amorphous In-Ga oxide (In:Ga = 1:5), In atom (bonded to 6 O; 3.46 Å from the defect) at interstitial H (charge -1; as H on metal; nearest metals Ga at 1.5 Å, Ga at 2.2 Å, Ga at 2.6 Å, Ga at 3.2 Å and Ga at 3.3 Å) by r2SCAN (remark: such values missed their lab check, which had only other elements; a learned potential made the glass; usually not the lowest form at this charge) => ¹¹⁵In nuclear quadrupole coupling constant (C_Q) 240 MHz, EFG tensor asymmetry 0.14
amorphous indium-gallium oxide (3:1 In:Ga), In atom (bonded to 5 O and 1 H; to 6 O without the defect; 2.34 Å from the defect) at an O vacancy holding one H (charge -1; as H on metal; the missing O was bonded to 4 In; nearest metals In at 2.0 Å, In at 2.3 Å, In at 2.3 Å, In at 2.3 Å and In at 3.6 Å) by LAK on r2SCAN geometries (remark: such values missed their lab check, which had only other elements; a learned potential made the glass; it may ionize in a larger cell; metals trap two of the electrons, and in HSE06 such forms are almost never as stable as charge +1) => ¹¹⁵In nuclear quadrupole coupling constant (C_Q) 197 MHz
amorphous In-Ga-Zn oxide (In:Ga:Zn = 4:1:1), In atom (bonded to 5 O; 3.93 Å from the defect) at an O vacancy (charge +2; the missing O was bonded to 4 In; nearest metals In at 2.0 Å, In at 2.6 Å, In at 2.6 Å, In at 2.7 Å and In at 3.6 Å) by r2SCAN (remark: such values missed their lab check, which had only other elements; a learned potential made the glass; includes a lasting rearrangement of the glass) => ¹¹⁵In nuclear quadrupole coupling constant (C_Q) 340 MHz, EFG tensor asymmetry 0.69
amorphous In-Ga-Zn oxide (In:Ga:Zn = 1:1:4), In atom (bonded to 5 O; to 4 O without the defect; 3.18 Å from the defect) at an O vacancy holding one H (charge +1; as H on metal; the missing O was bonded to 1 In and 2 Zn; nearest metals Zn at 1.7 Å, Zn at 1.7 Å, Zn at 2.8 Å, In at 3.0 Å and In at 3.3 Å) by HSE06 on r2SCAN geometries (remark: such values missed their lab check, which had only other elements; a learned potential made the glass; includes a lasting rearrangement of the glass) => ¹¹⁵In nuclear quadrupole coupling constant (C_Q) 235 MHz
amorphous indium-zinc oxide (5:1 In:Zn), In atom (bonded to 5 O; to 6 O without the defect; 2.26 Å from the defect) at an O vacancy (charge +2; the missing O was bonded to 3 In; nearest metals In at 2.3 Å, In at 2.5 Å, In at 3.2 Å, In at 3.6 Å and In at 3.7 Å) by HSE06 on r2SCAN geometries (remark: such values missed their lab check, which had only other elements; a learned potential made the glass; includes a lasting rearrangement of the glass) => ¹¹⁵In nuclear quadrupole coupling constant (C_Q) 320 MHz
amorphous indium-zinc oxide (1:1 In:Zn), In atom (bonded to 6 O; 3.90 Å from the defect) at interstitial H (charge +1; as a hydroxyl; nearest metals Zn at 2.3 Å, Zn at 2.3 Å, Zn at 2.6 Å, In at 2.6 Å and In at 2.8 Å) by r2SCAN (remark: such values missed their lab check, which had only other elements; a learned potential made the glass) => ¹¹⁵In nuclear quadrupole coupling constant (C_Q) -115 MHz, EFG tensor asymmetry 0.68
amorphous multicomponent oxide with In, Ga and Zn cations in a mole ratio of 3:2:1, In atom (with a share of the trapped electrons; neighbours O at 2.15, 2.17, 2.29 and 2.44 Å; nearest metal Zn at 2.75 Å; 3.81 Å from the defect) at interstitial H (charge -1; as a hydroxyl; nearest metals Zn at 2.4 Å, Ga at 2.4 Å, Ga at 2.5 Å, Ga at 2.7 Å and In at 2.9 Å) by LAK on r2SCAN geometries (remark: such values missed their lab check, which had only other elements; a learned potential made the glass; metals trap two of the electrons, and in HSE06 such forms are almost never as stable as charge +1; includes a lasting rearrangement of the glass) => ¹¹⁵In nuclear quadrupole coupling constant (C_Q) -250 MHz, EFG tensor asymmetry 0.13
amorphous multicomponent oxide with In, Ga and Zn cations in a mole ratio of 10:1:1, In atom (bonded to 5 O; 3.69 Å from the defect) at interstitial H (charge -1; as H on metal; nearest metals Zn at 1.9 Å, Ga at 2.0 Å, In at 2.1 Å, In at 3.1 Å and In at 3.1 Å) by r2SCAN (remark: such values missed their lab check, which had only other elements; a learned potential made the glass; usually not the lowest form at this charge) => ¹¹⁵In nuclear quadrupole coupling constant (C_Q) 148 MHz, EFG tensor asymmetry 0.76
amorphous multicomponent oxide with In, Ga and Zn cations in a mole ratio of 1:2:1, In atom (bonded to 5 O and 1 H; to 6 O without the defect; 1.86 Å from the defect) at an O vacancy holding two H (charge 0; as two H on metals; the missing O was bonded to 2 In, 1 Ga and 1 Zn; nearest metals Zn at 2.1 Å, In at 2.2 Å, Ga at 2.3 Å, In at 2.4 Å and In at 3.3 Å) by r2SCAN (remark: such values missed their lab check, which had only other elements; a learned potential made the glass) => ¹¹⁵In nuclear quadrupole coupling constant (C_Q) 348 MHz, EFG tensor asymmetry 0.16
amorphous indium-gallium oxide (2:1 In:Ga), In atom (bonded to 5 O; 2.74 Å from the defect) at interstitial H (charge +1; as a hydroxyl; nearest metals In at 2.5 Å, In at 2.7 Å, In at 2.7 Å, In at 2.8 Å and In at 2.9 Å) by LAK on r2SCAN geometries (remark: such values missed their lab check, which had only other elements; a learned potential made the glass) => ¹¹⁵In nuclear quadrupole coupling constant (C_Q) -198 MHz
amorphous In-Ga oxide (In:Ga = 1:1), In atom (bonded to 5 O at 2.12 to 2.16 Å), defect-free, quenched sample 8 by HSE06 on r2SCAN geometries (remark: such values missed their lab check, which had only other elements; a learned potential made the glass) => ¹¹⁵In nuclear quadrupole coupling constant (C_Q) 294 MHz
glassy InGaZnO4, In atom (with a share of the trapped electrons; neighbours O at 2.21, 2.25, 2.26 and 2.28 Å; nearest metal In at 2.83 Å; 1.59 Å from the defect) at an O vacancy with one H 3.5 Å away (charge -1; as H on metal; the missing O was bonded to 3 In and 1 Ga; the metals nearest to the vacant site are In at 1.6 Å, In at 1.8 Å, In at 2.2 Å, Zn at 3.5 Å and Ga at 3.6 Å) by HSE06 on r2SCAN geometries (remark: such values missed their lab check, which had only other elements; a learned potential made the glass; metals trap two of the electrons, and in HSE06 such forms are almost never as stable as charge +1) => ¹¹⁵In nuclear quadrupole coupling constant (C_Q) -216 MHz, EFG tensor asymmetry 0.47